Simulation summary

Compound  Space group  System  Theory  Remark  Mean phonon relaxation rate due to defect scattering at 2 THz [ns⁻¹]  Mean phonon relaxation rate due to defect scattering at 3 THz [ns⁻¹]  Mean phonon relaxation rate due to defect scattering at 4 THz [ns⁻¹]  Mean phonon relaxation rate due to defect scattering at 6 THz [ns⁻¹]  Mean phonon relaxation rate due to defect scattering at 8 THz [ns⁻¹]  Mean phonon relaxation rate due to defect scattering at 12 THz [ns⁻¹]
3C-silicon carbide  F$\bar{4}$3m  carbon-site fluorine, charge state +3, free-carrier scattering neglected, defect concentration 1 × 10²⁰ cm⁻³  r²SCAN + T-matrix and Boltzmann transport  this method missed its lab check on dopants that give free carriers; the defect's scattering is probably a little low; rough, as a distortion around the defect is nearly unstable  1.2  21  360  23  110  79